DFT results

crystal; space group; theory; computed Eg [eV]
Sn7Ge3PbSi; P3m1; rVV10; 0.0